Simulation summary

At the r²SCANh level, Ba2Sn3O8 (C2/m) shows a volume of 16 Å³/atom.

According to r²SCAN, monoclinic Ba₃Sn₂N₂ (P2₁/m, monoclinic) has a volume of 29 Å³/atom.